Simulation summary

HSE06 ΔSCF on r2SCAN geometries gives an O atom (neighbours Zn at 1.92 Å (which has 4 O), Zn at 1.96 Å (4 O), Zn at 1.97 Å (4 O), Zn at 2.03 Å (4 O)) in amorphous In-Ga-Zn-O (In:Ga:Zn = 1:1:4) (melt-quench model no. 4, without defects) (remark: not checked against measurements; a learned potential made the glass) an O 1s XPS binding energy shift vs. the mean over O atoms in the defect-free film of -0.38 eV.

DFT-PBEsol gives Cl substituting for Si at the coincidence interface of tetragonal MoSi2(110) with Ti(0001) (0.71 nm² of interface per solute atom, supercell with 4:9 surface cells, rotation angle 0.1°, in-plane strains in Ti of 2.8% and 2.5%) (remark: the same calculation in r2SCAN missed its lab check; an idealized interface, with no sites tried inside the Ti; a lower structure may exist; a lower, rearranged form isn't counted; the conductor would break within itself first) a Rice-Wang change in cleavage work per impurity atom (negative when embrittling), impurity left on the Ti side of the cleaved interface of -3.82 eV.

LAK on r2SCAN geometries gives an O atom (neighbours Ga at 1.86 Å (which has 4 O), Zn at 1.95 Å (4 O), In at 2.19 Å (5 O); H at 1.76 Å; 1.76 Å from the defect) with the most spin in its sphere at an O vacancy holding two H (charge +1; as two H on metals; the missing O was bonded to 2 In, 1 Ga and 1 Zn; nearest metals Ga at 1.7 Å, Zn at 2.0 Å, In at 2.6 Å, In at 2.9 Å and Ga at 3.1 Å) in reduced-density amorphous InGaZnO4 (ρ = 5.53 g cm⁻³) (remark: a learned potential made the glass; the structure isn't a minimum in HSE06; this form is never the stable one in HSE06) a s-channel spin population in the atom's projector augmented-wave sphere of 0.014 electrons and a p contribution to the atom's net spin in its projector augmented-wave (PAW) sphere of 0.264 electrons.

r2SCAN+rVV10 predicts that the reaction H* + H* → H2(g) (recombinative desorption) at two neighbouring atoms of a step's edge (Ge-H and Ge-H) on hydrogen-terminated Si(001)-2×1 surface with SB steps in the non-rebonded configuration (in-plane supercell area 4.73 nm²) (remark: this method missed its lab check on barriers; a spin crossing wasn't calculated; a state with two lone dangling bonds may have a lower, spin-polarized form) has a ΔE‡ of 1.90 eV and a reverse activation barrier measured from the adsorbed final state of 0.02 eV.

DFT-HSE06 gives a Fe-on-Al substitution in α-Al2O3 (space group R-3c) (charge +2, spin 3/2, about C3 symmetry, nucleus: O with 4 Al at 1.84 to 2.00 Å, 3.48 Å from the atom with the most spin, mean of 3 alike) a Fermi contact hyperfine coupling a_iso of ¹⁷O of -0.68 MHz, a ¹⁷O dipolar hyperfine coupling T (A∥ = a_iso + 2T) of -0.65 MHz, a ¹⁷O NQCC of 2.22 MHz, an asymmetry parameter η of 0.59, a spin-up minus spin-down electron count in the atom's Voronoi cell of 0.006 electrons and a l = 1 component of the spin population in the atom's PAW sphere of 0.006 electrons.

harmonic transition-state theory on RPBE//rev-vdW-DF2 gives the dissociation step *Ti(HF)NF → *TiNF + *HF on the (100) facet of TiN terminated by both N and Ti (remark: freeing the products takes more than this barrier; a reactant or product has no intact minimum) a lg(k_fwd/s⁻¹) at 200 °C of 9.8, a lg(k_fwd/s⁻¹) at 300 °C of 10.3 and a lg(k_fwd/s⁻¹) at 400 °C of 10.7.

r2SCAN ΔSCF on r2SCAN+rVV10 geometries gives a C atom (in C2H4; bonded to 2 H and C, and to Si of the surface) of reacted C2H4 (inserted into a surface Si-O bond) on a-SiO2 (4.1 OH/nm²) (θ = 0.69 nm⁻²) (remark: its lab check passed, but had no case like this; one small patch, and a learned potential made the glass; the surface is metastable, as it has a lower form; other products may be lower) a C 1s core-electron binding energy (CEBE) from the adsorbate-free substrate's vacuum level on a scale anchored to one measured line of 290.40 eV.

harmonic transition-state theory on optB88-vdW//rev-vdW-DF2 predicts that the reaction AlH3Br* + TiBr3* → TiHBr3* + AlH2Br* on Al-terminated Al3Ti(110) (remark: the same calculation in rev-vdW-DF2 missed its lab check on barriers; no saddle was found on the path) has a log10 of the reverse rate constant in s⁻¹ at 300 °C, per site at unit coverages of 8.0.

DD-r2SCAN predicts that a defect pair of an Al vacancy defect and an Y-on-Al substitution in wurtzite AlN (space group P6_3mc) (lowest-energy structure taken separately for each charge) (remark: not checked against measurements) has a relaxation volume in charge state -2 with the Fermi level at the valence band maximum of 13.7 Å3, a charge-state -2 relaxation volume, Fermi level pinned to the conduction band edge of -0.3 Å3, a dΔE_f/dε for (001) in-plane biaxial strain (positive in tension), q = -2, ε_F = 0 at the VBM of -622 meV/%, a strain derivative of the defect formation energy for uniaxial stress along [100] (tensile strain positive), charge state -2, E_F at the VBM, minimum over defect orientations of -225 meV/% and a maximum strain derivative of the defect formation energy over orientations, uniaxial tension along [100], charge state -2, Fermi level at the VBM of -219 meV/%.

B2GP-PLYP-D3(BJ)//ωB97X-D3(BJ) predicts that gaseous TeCl4 (name: tellurium tetrachloride) has an EA (adiabatic) of 3.34 eV.

scalar-relativistic r2SCAN gives an isolated pair of neutral Ba and Tl atoms (lowest electronic state found, positive if the Tl end is positive) a dipole moment with the atoms 0.4 Å apart of -3.18 D, a dipole moment with the atoms 0.45 Å apart of -4.18 D, a dipole moment with the atoms 0.5 Å apart of -3.95 D, a dipole moment with the atoms 0.6 Å apart of -2.39 D, a dipole moment with the atoms 0.7 Å apart of 0.01 D and a dipole moment with the atoms 0.8 Å apart of 1.12 D.

optB88-vdW//r2SCAN+rVV10 gives the reaction [C2H5O]* + HfCl4 → Cl* + [C2H5O]HfCl3 at a full inhibitor layer of ethanol (bound by EtOH + OH* → C2H5O* + H2O; 5.6 per nm²), less one molecule per cell, on Cu2O(100) with 5.6 bridging OH per nm² (a model of copper's native oxide) (1.43 nm² cell) (remark: not checked against measurements; in the adsorbed product the ligand only bridges to the surface; other bonds change too) a final-state energy with products adsorbed, relative to reactants at infinite separation of -0.62 eV.